Computed values

| Crystal | Space group | Case | Theory | Remark | Core-level Pd 3d binding-energy shift (relative to Pd on Zr's site at charge -2) [eV] | Initial-state part of the Pd 3d shift (relative to Pd on Zr's site at charge -2) [eV] | Final-state (screening) part of the Pd 3d shift (relative to Pd on Zr's site at charge -2) [eV] |
|---|---|---|---|---|---|---|---|
| monoclinic ZrO2 | P21/c | Pd on Zr's site, charge 0, atom: Pd with 6 O at 1.96 to 2.15 Å, part of the defect | r²SCAN ΔSCF | such values missed their lab check, which had only other elements | 3.09 | 3.84 | -0.75 |